Simulation summary

Calculations on the reaction O-H* + BF3 → O-BF2* + HF (first ligand exchange) on α-cristobalite SiO2(101) with 4.9 single silanols per nm² (1.63 nm² cell) with HSE06-D3(BJ)//r2SCAN+rVV10 with a ωB97M-V cluster correction (remark: r2SCAN+rVV10 missed its lab check on barriers) yield an activation energy from the adsorbed state of 0.71 eV, a TS energy relative to isolated reactants of 0.03 eV, a ΔE‡_rev (adsorbed products → TS) of 0.62 eV and an overall barrier for reaction and desorption, taken as the largest uphill energy difference from any earlier to any later state of 0.71 eV.
With LAK on r2SCAN geometries, we obtain for a Zn atom (bonded to 4 O; 3.83 Å from the defect) at interstitial H (charge +1; as a hydroxyl; nearest metals In at 2.6 Å, In at 2.6 Å, In at 2.8 Å, Zn at 2.9 Å and Zn at 3.1 Å) in amorphous In-Zn oxide (In:Zn = 1:1) (remark: such values missed their lab check; a learned potential made the glass) a ⁶⁷Zn quadrupolar coupling constant C_Q of 34.7 MHz.